1. NiO(100) at zero adsorbate coverage, etch step COF2(g) → COF (on 1 Ni and 1 O) + F (on 2 Ni), with the surface's Ni-O parted (COF2 breaking its C-F bond), A = 1.38 nm² per surface cell: r2SCAN+rVV10 (remark: no Hubbard U; the adsorbed state is a chemically bound adduct; the path starts from an adduct) zero-point energy change upon adsorption prior to reaction 0.03 eV
2. chlorine-passivated Si(100)-2×1 surface with one chlorine atom on each dimer atom, etch step (*Si)2(*SiCl)SiCl + HCl(g) → (*Si)(*SiCl)SiCl2 + *SiH (HCl breaking the Si-Si back bond; doped with P; P in place of a subsurface Si, two bonds from the site), 1.18 nm² slab model: r2SCAN+rVV10 (remark: a state is metallic, and so sensitive to the k-mesh) zero-point energy term in the adsorption energy of the pre-reaction complex 0 eV
3. clean β-Ga2O3(010), ligand transfer O* + Htfac → O-H* + tfac* (tfac = trifluoroacetylacetonate), which hands tfac to a top Ga atom (originally bonded to 3 O), A = 1.37 nm² per surface cell: r2SCAN+rVV10 (remark: the surface is metastable, as it has a lower form) zero-point energy change upon adsorption prior to reaction 0.05 eV, zero-point contribution to the reaction energy, referenced to the separated reactants and taken to the product 0.04 eV
4. uncovered InAs (110) crystal face, etch step *AsH + HF(g) → F (on 1 In) + *AsH-H (HF splitting its H-F bond; once the site has reacted with 1 HF), 1.57 nm² slab model: r2SCAN+rVV10 zero-point energy term in the adsorption energy of the pre-reaction complex 0.02 eV
5. AlN(10-10) surface with one NH2 bonded to each topmost Al atom and one H to each topmost N atom, reaction N-AlEt2* + NH2 → N-AlEt(CH2CH2)* + NH3 (hydrogen abstraction by a radical; following N-H* + AlEt3 → N-AlEt2* + C2H6; the grafted Al is bonded to one N and one NH2 of the surface), lateral cell size 0.93 nm²: r2SCAN+rVV10 (remark: no other adsorption site was searched) ZPE(adsorbed pre-reaction complex) − ZPE(separated reactants) 0.08 eV
6. (101) surface of α-cristobalite SiO2 with a single-silanol density of 4.9 nm⁻², etch step (*CH2)(*O)2SiF + H(g) → (*CH2)(*O)SiHF + *O• (H• breaking the Si-O back bond, from the Si side; CH2 in place of one of the site's O neighbours), 1.63 nm² slab model: r2SCAN+rVV10 zero-point energy term in the adsorption energy of the pre-reaction complex 0.04 eV, vibrational zero-point correction to the product energy with respect to the infinitely separated reactants 0.17 eV
7. fluorinated monoclinic HfO2(-111), with 18.3 F per nm², ligand transfer F* + HBr → Br* + HF, which hands Br to a top Hf atom (originally bonded to 5 F and 3 O), 1.31 nm² cell: r2SCAN+rVV10 (remark: the starting site has a lower form; the surface is metastable, as it has a lower form) zero-point energy change upon adsorption prior to reaction 0.05 eV
8. hydroxylated α-Al2O3(0001) slab carrying 15.3 bridging OH groups per square nanometre, reaction O-Ta(NtBu)(NEt2)2* + H2O → O-Ta(NtBu)(NEt2)(OH)* + HNEt2 (co-reactant's ligand exchange; following O-H* + Ta(NtBu)(NEt2)3 → O-Ta(NtBu)(NEt2)2* + HNEt2; the grafted Ta is bonded to one O and two OH of the surface), lateral cell size 1.37 nm²: r2SCAN+rVV10 (remark: includes a rearrangement of the surface) ZPE(adsorbed pre-reaction complex) − ZPE(separated reactants) 0.10 eV
9. clean GaN (11-20), reaction Mg(C5H5)2(g) → MgC5H5* + C5H5* (dissociative adsorption; MgC5H5 goes to the Ga atom and C5H5 to the N atom) at two bonded surface atoms (bare Ga and bare N), lateral cell area of 1.14 nm²: r2SCAN+rVV10 ZPE shift of the initial-state adsorption energy (before reaction) 0.00 eV
10. (01-12) facet of InF3, ligand transfer F* + AlCl(CH3)2 → CH3* + AlFCl(CH3), which hands CH3 to a top In atom (originally bonded to 6 F; already with 2 CH3 in place of as many F), A = 1.17 nm² per surface cell: r2SCAN+rVV10 zero-point energy change upon adsorption prior to reaction 0.05 eV
11. hydroxylated bixbyite In2O3(111) surface with a bridging OH density of 3.4 nm⁻², reaction O-H* + SiH3(NiPr2) → O-SiH3* + HNiPr2 (first ligand exchange), lateral cell area of 1.78 nm²: r2SCAN+rVV10 ZPE shift of the initial-state adsorption energy (before reaction) 0.04 eV, zero-point vibrational energy (ZPVE) correction to the reaction energy between separated reactants and separated products 0.05 eV
12. dimer-reconstructed Ge(100)-(2×1) surface with each dimer atom capped by one H, etch step (*Ge)2GeI2 + I(g) → (*Ge)GeI3 + *Ge• (I• breaking the Ge-Ge back bond; once the site has reacted with 1 HI), A = 1.28 nm² per surface cell: r2SCAN+rVV10 (remark: without the halogen atom's spin-orbit coupling) zero-point energy change upon adsorption prior to reaction 0.01 eV, zero-point contribution to the reaction energy, referenced to the separated reactants and taken to the product 0.01 eV
13. otherwise H-covered InN(0001), reaction AlCl3(g) + NH2* → NH(AlCl2)* + HCl(g) (exchange with a surface group; the two bonds swap partners) at a surface In atom, H on three top atoms in four, a neighbouring In bears H, 1.30 nm² cell: r2SCAN+rVV10 (remark: the surface rearranged as it relaxed) ZPE shift of the initial-state adsorption energy (before reaction) 0.05 eV
14. H-covered 4H-SiC(0001) with one adatom bound to each topmost Si, etch step (*C)3SiH + H2O2(g) → (*C)2SiH(OH) + *C(OH) (H2O2 breaking the Si-C back bond), 0.98 nm² slab model: r2SCAN+rVV10 (remark: on the hexagonally stacked one of this polytype's two terraces) zero-point energy term in the adsorption energy of the pre-reaction complex 0.01 eV